rev-vdW-DF2 run on Zn₂SnGeAs₄ (space group I-4), Pb atom occupying a Sn lattice site (Pb_Sn), sublattice concentration 1/5 (remark: doubtful: it includes the strain energy of another functional's geometry) finished: substitution energy E_sub = 0.6 eV
HSE06 hybrid DFT run on Ba₄BiTeO (space group Cmcm), neutral missing Ba atom (v_Ba) (13-fold site), periodic cell with 28 atoms finished: near-Fermi-level density of states (DOS, window half-width ≈ 0.4 eV) = 0.370 states/eV per atom
DFT-LDA run on CrGaAl₂ (space group I4/mmm), neutral antisite Cr on the Ga sublattice (Cr_Ga), periodic cell with 32 atoms finished: near-Fermi-level density of states (DOS, window half-width ≈ 0.4 eV) = 0.469 states/eV per atom, spin polarisation in the vicinity of the Fermi level = 11.07 %, net spin magnetisation per cell = 3.006 Bohr magnetons, largest atomic spin magnetic moment = 2.960 Bohr magnetons
r2SCAN meta-GGA run on MgSc₂Br₆ (space group C2/m), freestanding sheet, 1 ML finished: calculated Eg = 0.0 eV
BLYP run on Ru2Al3 (space group I4/mmm) finished: near-Fermi-level density of states (DOS, window half-width ≈ 0.4 eV) = 0.310 states/eV per atom
GGA-PBEsol run on AsTe₂(10-10) surface (space group P-3m1), 14.3 Å thick layer finished: mean distance to the closest neighbouring atom = 2.802 Å, geometric slab thickness excluding atomic radii = 12.92 Å, shortest interatomic distance = 2.704 Å
WC run on MgMnSe2 (space group P-4m2) finished: magnetization M = 1.2 μ_B/atom
DFT-LDA run on fluorite-type PtSn₂, vanadium atom occupying a Pt lattice site, sublattice concentration 1/8 (remark: doubtful) finished: substitution energy E_sub = 2.0 eV